{"formula": "I8BrCl3", "sg": "P1", "xc": "HSE06+D3(BJ)", "formation enthalpy [eV/atom]": -0.4}
{"formula": "Ca2CdI6", "sg": "P-31m", "xc": "rVV10", "formation enthalpy [eV/atom]": -1.6}
{"formula": "Ba2PtSe", "sg": "R-3m", "xc": "PET-MAD-S 1.6+D3(BJ) (machine-learned potential)", "formation enthalpy [eV/atom]": -1.5}
{"formula": "ordered K0.5Rb0.5HI2", "sg": "I422", "xc": "r2SCAN+D3(BJ)-ATM", "formation enthalpy [eV/atom]": -1.1}
{"formula": "Sc2TiC2", "sg": "C2/c", "xc": "HSE06", "formation enthalpy [eV/atom]": -0.7}
{"formula": "TiMoN", "sg": "P4/nmm", "xc": "PBEsol", "formation enthalpy [eV/atom]": -1.2}
{"formula": "CsRbAgCl7", "sg": "I-4m2", "xc": "PET-MAD-S 1.6+D3(BJ) (machine-learned potential)", "formation enthalpy [eV/atom]": -1.2}
{"formula": "InGaTe", "sg": "P3m1", "xc": "LDA", "formation enthalpy [eV/atom]": -0.2}